| Compound | System | Method | Remark | Result |
|---|---|---|---|---|
| (2×2)-O/Ru(0001) (0.25 ML, hcp hollow) | Cl atom (bonded to 3 Ru of the surface) of reacted SiH2Cl2 (split into ClHSi (on O and Ru), H (on Ru) and Cl (on Ru)), adsorption density 0.99 nm⁻² | r2SCAN ΔSCF on r2SCAN+rVV10 geometries | not checked against measurements; other products may be lower | chemical shift of the chlorine 2p3/2 binding energy relative to chlorine bonded to silicon in SiH₂Cl₂ vapour, corrected by adding the work function of the adsorbate-free surface -2.72 eV; initial-state contribution to the Cl 2p3/2 core-level shift relative to Cl bonded to Si in gas-phase SiH₂Cl₂, with the work function of the adsorbate-free surface added 0.92 eV; screening term in ΔEB(Cl 2p3/2) relative to Si-bound Cl in SiH₂Cl₂(g), with the adsorbate-free work function φ added to the Fermi-referenced EB -3.64 eV |
| α-cristobalite SiO₂(101) slab terminated by 2.4 Me3SiO and 2.4 OH groups per nm² of surface | Cl atom (bonded to Ta; Cl-Ta 2.32 Å; one of 4 alike) of intact adsorbed TaCl5, adsorption density 0.61 nm⁻² | PBEsol ΔSCF on r2SCAN+rVV10 geometries | not checked against measurements; one of several forms of this termination | Cl 2p3/2 BE relative to that of Cl bound to Ta in TaCl₅ vapor (2.27 Å from the adjacent heavy atom) -2.34 eV |
| bare NiAl(110) | Cl atom (bonded to In) of intact adsorbed InCl3, coverage 1.08 per nm² | RPBE ΔSCF on r2SCAN+rVV10 geometries | not checked against measurements; a charge-transfer final state, so the main line may lie higher | chemical shift of the chlorine 2p3/2 binding energy relative to chlorine bonded to indium in InCl₃ vapour, corrected by adding the work function of the adsorbate-free surface -3.11 eV |
| Al₂O₃(0001) (α phase, clean surface) | Cl atom (in CH3Cl2Si; bonded to Si) of reacted SiMeCl3 (split into CH3Cl2Si (on Al and O) and Cl (on Al)), adsorption density 0.73 nm⁻² | r2SCAN ΔSCF on r2SCAN+rVV10 geometries | not checked against measurements; other products may be lower | core-level Cl 2p3/2 binding-energy shift (relative to Cl bonded to Si in gaseous SiMeCl3) -1.36 eV; initial-state part of the Cl 2p3/2 shift (relative to Cl bonded to Si in gaseous SiMeCl3) -0.43 eV; final-state (screening) part of the Cl 2p3/2 shift (relative to Cl bonded to Si in gaseous SiMeCl3) -0.93 eV |
| InGaZnO₄ (amorphous, bare surface) | Cl atom (bonded to Zn, and to Zn of the surface) of intact adsorbed ZnCl2, adsorption density 0.86 nm⁻² | r2SCAN ΔSCF on r2SCAN+rVV10 geometries | not checked against measurements; one small patch, and a learned potential made the glass | Cl 2p3/2 XPS chemical shift referenced to the Cl atom bonded to Zn in the free ZnCl₂ molecule -0.96 eV; Cl 2p3/2 binding-energy shift excluding final-state relaxation, relative to Cl bound to Zn in gaseous ZnCl₂ 0.56 eV; Cl 2p3/2 core-level shift minus its initial-state part, relative to Cl bonded to Zn in gas-phase ZnCl₂ -1.52 eV |
| adsorbate-free Rh (111) facet | Cl atom (bonded to 3 Rh of the surface) of reacted SiCl4 (split into Cl3Si (on Rh) and Cl (on Rh)), adsorption density 1.01 nm⁻² | RPBE ΔSCF on r2SCAN+rVV10 geometries | not checked against measurements; other products may be lower | chemical shift of the chlorine 2p3/2 binding energy relative to chlorine bonded to silicon in SiCl₄ vapour, corrected by adding the work function of the adsorbate-free surface -2.92 eV |
| bare (110) surface of rutile SnO₂ | Cl atom (in ClMoO2; bonded to Mo, and to Sn of the surface) of the adsorbed product of the step MoO2Cl2 → MoO2Cl* + Cl*, adsorption density 0.78 nm⁻² | HSE06 ΔSCF on r2SCAN+rVV10 geometries | not checked against measurements; the product may have lower forms | Cl 2p3/2 XPS chemical shift referenced to the Cl atom bonded to Mo in the free MoO₂Cl₂ molecule -0.96 eV |
| bare Mo(110) | Cl atom (bonded to 3 Mo of the surface; one of 4 alike) of reacted WCl5 (split into ClW (on Mo) and 4 × Cl (on Mo)), coverage 0.89 per nm² | r2SCAN ΔSCF on r2SCAN+rVV10 geometries | not checked against measurements; other products may be lower | chemical shift of the chlorine 2p3/2 binding energy relative to chlorine bonded to hydrogen in HCl vapour, corrected by adding the work function of the adsorbate-free surface -3.39 eV; initial-state contribution to the Cl 2p3/2 core-level shift relative to Cl bonded to H in gas-phase HCl, with the work function of the adsorbate-free surface added 0.93 eV; screening term in ΔEB(Cl 2p3/2) relative to H-bound Cl in HCl(g), with the adsorbate-free work function φ added to the Fermi-referenced EB -4.32 eV |